Calculated properties

AlZn (space group Fd-3m, #227)
functional: PBEsol
mean atomic volume: 15.9 Å³ per atom